Calculated properties

InNi2Ag (No. 194) was studied in SevenNet-0 (machine-learned potential), where its elastic modulus C44 equals 15.63 GPa, its νH equals 0.418, its vL (polycrystal) equals 3.873 km/s, its transverse acoustic velocity vT in polycrystalline form equals 1.456 km/s and its Debye temperature from elastic wave velocities equals 197.7 K. Within SevenNet-l3i5 (machine-learned potential), NiAgIn4 (P4/mmm) is found to have an elastic modulus C44 of 13.47 GPa, a νH of 0.382, a vL (polycrystal) of 3.146 km/s, a transverse acoustic velocity vT in polycrystalline form of 1.375 km/s and a Debye temperature from elastic wave velocities of 162.7 K. Within MACE-MPA-0 (machine-learned potential), Ru4Ti4C3N (No. 107) is found to have an elastic modulus C44 of 126.2 GPa, a νH of 0.269, a vL (polycrystal) of 7.465 km/s, a transverse acoustic velocity vT in polycrystalline form of 4.198 km/s and a Debye temperature from elastic wave velocities of 618.0 K. Ga2In5As3Sb4 (No. 160) was studied in PET-MAD-S 1.6 (machine-learned potential), where its elastic modulus C44 equals 22.00 GPa, its νH equals 0.286, its hardness (Vickers, empirical estimate) equals 3.649 GPa, its vL (polycrystal) equals 3.810 km/s, its transverse acoustic velocity vT in polycrystalline form equals 2.086 km/s and its Debye temperature from elastic wave velocities equals 221.8 K. TlCu2Mg3 (No. 123) was studied in PET-OMAD-S (machine-learned potential), where its elastic modulus C44 equals 17.33 GPa, its νH equals 0.332, its vL (polycrystal) equals 3.549 km/s, its transverse acoustic velocity vT in polycrystalline form equals 1.781 km/s and its Debye temperature from elastic wave velocities equals 227.3 K. Within PET-OMat-S (machine-learned potential), Al2InNAs2 (No. 156) is found to have an elastic modulus C44 of 31.77 GPa, a νH of 0.279, a hardness (Vickers, empirical estimate) of 5.882 GPa, a vL (polycrystal) of 5.351 km/s, a transverse acoustic velocity vT in polycrystalline form of 2.963 km/s and a Debye temperature from elastic wave velocities of 357.6 K. Ti5W4 (P-3m1) was studied in PET-MAD-S 1.6 (machine-learned potential), where its elastic modulus C44 equals 10.04 GPa, its νH equals 0.448, its vL (polycrystal) equals 4.123 km/s, its transverse acoustic velocity vT in polycrystalline form equals 1.268 km/s and its Debye temperature from elastic wave velocities equals 169.8 K. ordered CdS0.2Se0.4Te0.4 (No. 160) was studied in PET-OMAD-S (machine-learned potential), where its elastic modulus C44 equals 32.04 GPa, its νH equals 0.329, its vL (polycrystal) equals 3.639 km/s, its transverse acoustic velocity vT in polycrystalline form equals 1.838 km/s and its Debye temperature from elastic wave velocities equals 213.9 K. ordered Ta0.5Nb0.5W (No. 225) was studied in PBEsol, where its elastic modulus C44 equals 70.91 GPa, its νH equals 0.354, its vL (polycrystal) equals 4.784 km/s, its transverse acoustic velocity vT in polycrystalline form equals 2.272 km/s and its Debye temperature from elastic wave velocities equals 298.9 K. Within PET-OMAD-S (machine-learned potential), AgAuSr2 (No. 123) is found to have an elastic modulus C44 of 18.82 GPa, a νH of 0.289, a vL (polycrystal) of 2.905 km/s, a transverse acoustic velocity vT in polycrystalline form of 1.583 km/s and a Debye temperature from elastic wave velocities of 174.3 K. OsYGe3 (No. 107) was studied in PET-OMat-S (machine-learned potential), where its elastic modulus C44 equals 30.61 GPa, its νH equals 0.355, its vL (polycrystal) equals 4.192 km/s, its transverse acoustic velocity vT in polycrystalline form equals 1.988 km/s and its Debye temperature from elastic wave velocities equals 246.8 K. Fe2SrSiP (No. 107) was studied in MACE-MPA-0 (machine-learned potential), where its elastic modulus C44 equals 65.95 GPa, its νH equals 0.228, its vL (polycrystal) equals 5.670 km/s, its transverse acoustic velocity vT in polycrystalline form equals 3.367 km/s and its Debye temperature from elastic wave velocities equals 434.8 K.